compound, symmetry, system, functional, result, experiment
ScBi3Se4Te2, Cm, -, rev-vdW-DF2, formation energy -0.6 eV per atom, -
Zr₂SnS₆, No. 164, -3.6% biaxial strain in the (0001) plane, r²SCAN+D3(BJ), directionally averaged hole effective mass (harmonic mean) 0.392 m_0; strain energy 33.91 meV/atom; half-trace of the in-plane stress tensor (compression negative) -6.955 GPa, -
Hf₂Sn₃Se₁₀, No. 12, -1.5% biaxial strain in the (001) plane, r²SCAN+D3(BJ), maximum first-shell Se–neighbour separation r_max 2.759 angstrom; ε⊥ (normal to the (001) plane) 0.954 %, -
Sc₄IrCoFe₂, No. 166, -, MACE-MPA-0 (machine-learned potential), formation energy -0.4 eV per atom, -
AuCu₃, No. 25, -, DFT (PBEsol), N(E) within ~0.2 eV of EF 0.333 states/eV per atom; Voigt–Reuss–Hill shear modulus 45.50 GPa; VRH Young's modulus 125.1 GPa; Poisson's ratio νH in the Hill approximation 0.374; polycrystalline longitudinal elastic wave velocity vl 4.271 km/s; shear sound speed (polycrystalline) 1.915 km/s, "AuCu3 (fcc, Fm-3m): Young's modulus 114.74 GPa (polycrystal)"
ordered Cs₁.₅Rb₀.₅Se, No. 115, -, DFT (PBEsol), me* 0.32 m_0, -
Ti3Si, Fm-3m, -, optB86b-vdW, formation energy -0.3 eV per atom, -
Sc₄RuCo, No. 97, at 2 GPa, SevenNet-l3i5 (machine-learned potential), V/N 19 Å3/atom, -